Simulation summary

splitting of CH<sub>2</sub>C(C)CH* into CH<sub>2</sub>CC* and CH* on the (0001) face of ruthenium with preadsorbed oxygen at 3.9 × 10¹⁴ cm⁻², supercell area of 1.02 nm² by r2SCAN+rVV10//rev-vdW-DF2 (remark: not checked against measurements) → reaction energy (each species adsorbed separately) -0.30 eV
a-SiO<sub>2</sub> with a surface OH coverage of 4.1 per nm², reaction O-H* + Ru(EtCp)2 → O-Ru(EtCp)* + EtCpH (Ru(EtCp)2 = bis(ethylcyclopentadienyl)ruthenium) at a full inhibitor layer of butyl(dimethylamino)dimethylsilane (bound by SiMe2(nBu)(NMe2) + H* → SiC6H15* + C2H7N; 2.1 per nm²), less one molecule per cell,, surface cell area 1.45 nm² by optB88-vdW//r2SCAN+rVV10 (remark: not checked against measurements; one patch of a glass that a learned potential made; the slab has a lower form) → reaction energy (from the separated reactants to the adsorbed products) 0.04 eV
elementary step AlClF<sub>2</sub>* + * → AlClF* + F* on Al<sub>3</sub>Ta(110) with Al termination by RPBE//rev-vdW-DF2 (remark: this method puts whole depositions too far uphill) → reaction energy (each species adsorbed separately) 0.73 eV
the reaction MoF5* → MoF4* + F* on Mo(110) precovered with 23.2 B per nm², 1.12 nm² cell by r2SCAN+rVV10//rev-vdW-DF2 (remark: this method puts whole depositions too far uphill; a ligand has nearly left the adsorbed molecule; an adsorbed state may be short-lived) → reaction energy (each species adsorbed separately) -1.37 eV
the reaction CH3O* → CH3* + O* on Si-terminated MnP-type RhSi(011) (axes b < a < c) by rev-vdW-DF2 (remark: not checked against measurements) → reaction energy (each species adsorbed separately) 0.15 eV
bare Cu(111) surface, reaction HfCp(NMe2)3 → C11H22HfN3* + H* (by C-H scission; HfCp(NMe2)3 = (cyclopentadienyl)tris(dimethylamido)hafnium) at a full inhibitor layer of hexafluoroacetylacetone (enol) (bound by Hhfac → C5HO2F6* + ½ H2; 2.7 per nm²), surface cell area 1.48 nm² by optB88-vdW//r2SCAN+rVV10 (remark: not checked against measurements; a product has no bond to the surface, and might desorb; the inhibitors move aside, over an unknown barrier) → reaction energy (from the separated reactants to the adsorbed products) -0.68 eV
bare W(110), reaction [CH2O]* + HfCp2Me2 → Me* + [CH2O]Hf(C5H5)2Me* (HfCp2Me2 = bis(cyclopentadienyl)dimethylhafnium) at a full inhibitor layer of trimethoxy(propyl)silane (bound by Si(nPr)(OMe)3 → SiC5H13O2* + CH2O* + ½ H2; 2.0 per nm²), 1.48 nm² cell by rev-vdW-DF2//r2SCAN+rVV10 (remark: not checked against measurements) → reaction energy (from the separated reactants to the adsorbed products) 0.65 eV
the reaction AlH2(CH3)* → AlH2* + CH3* on Al/Co-terminated CoAl(110) by optB88-vdW//rev-vdW-DF2 (remark: this method puts whole depositions too far uphill) → reaction energy (each species adsorbed separately) 0.63 eV
surface step CHCHCHCHC(CH)O* + O* → CHCHCHCHC(C)O* + OH* on the (211) face of iridium by optB88-vdW//rev-vdW-DF2 (remark: not checked against measurements) → reaction energy (each species adsorbed separately) 0.23 eV
clean amorphous HfO<sub>2</sub>, reaction [C2H6N]* + HfCl4 → Cl* + [C2H6N]HfCl3* at a full inhibitor layer of (dimethylamino)trimethylsilane (bound by SiMe3(NMe2) → SiC3H9* + C2H6N*; 0.8 per nm²), surface cell area 1.19 nm² by r2SCAN+rVV10 (remark: not checked against measurements; one patch of a glass that a learned potential made; other bonds change too) → reaction energy (from the separated reactants to the separated products) -0.28 eV
elementary step CH<sub>3</sub>OH* + * → CH<sub>3</sub>O* + H* on CoSi<sub>2</sub>(111) with Si termination by RPBE//rev-vdW-DF2 (remark: not checked against measurements) → reaction energy (each species adsorbed separately) -0.58 eV
CHOH_ads → COH_ads + H_ads on silicon-terminated tetragonal MoSi<sub>2</sub>(112) by RPBE//rev-vdW-DF2 (remark: not checked against measurements; the surface itself rearranges) → reaction energy (each species adsorbed separately) 0.00 eV
reaction TiCpCl* → TiCl* + (Cp)* on Si-terminated C49-TiSi2(021) (axes a < c < b) by rev-vdW-DF2 (remark: this method puts whole depositions too far uphill; the surface itself rearranges) → reaction energy (each species adsorbed separately) 1.04 eV
2×1-reconstructed clean Si(001), reaction AsH3(g) → AsH2* + H* (dissociative adsorption) at neighbouring atoms of two dimers in one row (bare Si and bare Si), 2.36 nm² supercell by RPBE//r2SCAN+rVV10 (remark: not checked against measurements; a state with two lone dangling bonds may have a lower, spin-polarized form) → reaction energy (from the separated reactants to the product) -1.58 eV
the reaction SiBr2Cl2* → SiBr2Cl* + Cl* on Si-terminated TiSi(210) (axes b < c < a) by optB88-vdW//rev-vdW-DF2 (remark: not checked against measurements) → reaction energy (each species adsorbed separately) -1.87 eV
CH<sub>2</sub>C(CH<sub>2</sub>)N* → CH<sub>2</sub>CN* + CH<sub>2</sub>* step on the Ni-terminated (100) facet of δ-Ni<sub>2</sub>Si, indexed with b < a < c by r2SCAN+rVV10//rev-vdW-DF2 (remark: not checked against measurements) → reaction energy (each species adsorbed separately) 0.46 eV
decomposition of adsorbed SiH<sub>3</sub>SiH<sub>2</sub>SiH<sub>2</sub> to adsorbed SiH<sub>3</sub>SiH<sub>2</sub> and adsorbed SiH<sub>2</sub> on Co/Si-terminated CoSi(100) by RPBE//rev-vdW-DF2 (remark: not checked against measurements; an adsorbate has partly split) → reaction energy (each species adsorbed separately) 0.05 eV
reaction MoH(NH2)Cp2* → Mo(NH2)Cp2* + H* on Mo/N-terminated β-Mo2N(001) by rev-vdW-DF2 (remark: this method puts whole depositions too far uphill) → reaction energy (each species adsorbed separately) 0.05 eV
the reaction Al(CH3CH(CH2)CH3)3Br* → Al(CH3CH(CH2)CH3)2Br* + CH3CH(CH2)CH3* on Al-terminated γ-TiAl(110) by r2SCAN+rVV10//rev-vdW-DF2 (remark: this method puts whole depositions too far uphill; the slab's lower magnetic state isn't used) → reaction energy (each species adsorbed separately) -0.37 eV
hydroxylated m-ZrO<sub>2</sub>(-111) with 4.5 bridging OH/nm², reaction O-H* + Hf(NMe2)4 → O-Hf(NMe2)3* + HNMe2 (Hf(NMe2)4 = tetrakis(dimethylamido)hafnium) at a full inhibitor layer of butylphosphonic acid (bound by BuPO3H2 + OH* → PC4H10O3* + H2O; 4.5 per nm²), less one molecule per cell,, surface cell area 1.33 nm² by rev-vdW-DF2//r2SCAN+rVV10 (remark: not checked against measurements; the reference layer relaxed to a lower form; the separated products may be too high) → reaction energy (from the separated reactants to the separated products) 1.09 eV
the reaction CHNC* → CH* + CN* on Rh(111) by r2SCAN+rVV10//rev-vdW-DF2 (remark: not checked against measurements; the slab's lower magnetic state isn't used) → reaction energy (each species adsorbed separately) -0.83 eV
surface reaction (CH<sub>3</sub>)<sub>3</sub>CNH<sub>2</sub>_ads → (CH<sub>3</sub>)<sub>3</sub>CNH_ads + H_ads on TiN(100), N/Ti termination by rev-vdW-DF2 (remark: not checked against measurements) → reaction energy (each species adsorbed separately) 0.73 eV
reaction Co(Me-amd)2* + O* → Co(CH3NC(CH3)NCH2)(Me-amd)* + OH* on Co(0001), Me-amd: N,N'-dimethylacetamidinate by rev-vdW-DF2 (remark: this method puts whole depositions too far uphill) → reaction energy (each species adsorbed separately) 0.25 eV
SiHF<sub>3</sub>* -> SiF<sub>3</sub>* + H* on PtSi(011) with Si termination, in the b < a < c setting by rev-vdW-DF2 (remark: not checked against measurements) → reaction energy (each species adsorbed separately) -1.18 eV